We ran r2SCAN on MgZn5S3Se3 (P3m1, No. 156) (+1.2% biaxial strain in the (0001) plane) and found that its static εr is 8.8. When Ba4SbICl4 (Cm) (+1% uniaxial strain along [010]) is calculated with r2SCAN, the static εr is 9.4. When Ir4Sb3AsSe4 (R3, No. 146) is calculated with r2SCAN, the static εr is 20.3. We ran PBEsol on SrSbAsO6 (P312, No. 149) and found that its static εr is 9.8. We ran r2SCAN on Rb3GaH6 (Fm-3m) and found that its static εr is 11.0. When SiGe7O16 (P1, No. 1) is calculated with PBEsol, the static εr is 7.8. We ran PBEsol on Cs2Pb2STe2 (C2/m, No. 12) (remark: doubtful) and found that its static εr is 15.1. We ran r2SCAN on scandium indium aluminum nitride (Sc2InAl2N5) (C2/m, No. 12) and found that its static εr is 43.7. We ran SOGGA on Ba2CN2BrI (Cm, No. 8) and found that its static εr is 9.6. When yttrium scandium aluminum nitride (YScAl2N4) (C2/m, No. 12) is calculated with r2SCAN, the static εr is 33.9. When Be2HgSSe2 (Cmc2_1, No. 36) is calculated with PBEsol, the static εr is 11.3. When YScCu2O2S2 (P4mm, No. 99) is calculated with r2SCAN+D3(BJ)-ATM, the static εr is 30.3.